Calculated properties

According to r2SCAN ΔSCF on r2SCAN+rVV10 geometries, a C atom (bonded to N and 3 C; one of 2 alike) of intact adsorbed SiH2(NHtBu)2 on clean (-111) face of HfO2 in the monoclinic phase (adsorbate coverage of 0.76 per nm²) (remark: its lab check passed, but had no case like this; at best metastable, as a reacted form is lower) has a C 1s core-level binding energy (CLBE, from the surface's pre-adsorption vacuum level, aligned to one measured peak) of 291.20 eV. At the PBEsol ΔSCF on r2SCAN+rVV10 geometries level, a C atom (in C2H3Cl2HfO2; bonded to 3 H and C) of the adsorbed product of the step O-HfCl3* + AcOH → O-HfCl2(OAc)* + HCl (earlier: HfCl4 binds at O-H and loses Cl as HCl) on α-cristobalite SiO2(101) with 4.9 single silanols per nm² (coverage 0.61 per nm²) (remark: its lab check passed, but had no case like this; the product may have lower forms) shows a C 1s core-level binding energy (CLBE, from the surface's pre-adsorption vacuum level, aligned to one measured peak) of 291.25 eV. According to HSE06 ΔSCF on r2SCAN+rVV10 geometries, a C atom (in C16H41N4Ta; bonded to 3 H and C; one of 9 alike) of reacted Ta(NtBu)(NEt2)3 (turned into C16H41N4Ta (with H2 from the slab, on O)) on amorphous Al2O3 with 7.2 OH per nm² (coverage 0.45 per nm²) (remark: its lab check passed, but had no case like this; one small patch, and a learned potential made the glass; the surface is metastable, as it has a lower form; other products may be lower) has a C 1s core-level binding energy (CLBE, from the surface's pre-adsorption vacuum level, aligned to one measured peak) of 289.80 eV. At the RPBE ΔSCF on r2SCAN+rVV10 geometries level, a C atom (in C5O5W; bonded to O and W; one of 5 alike) of the adsorbed product of the step W(CO)6 → W(CO)5* + CO* on pristine TiN (100) facet (adsorbate coverage of 0.86 per nm²) (remark: its lab check passed, but had no case like this; the program warned about the relaxation's electronic state; the product may have lower forms) shows a binding energy of the C 1s photoemission line (zero at the Fermi level, calibrated using one measured line) of 285.56 eV.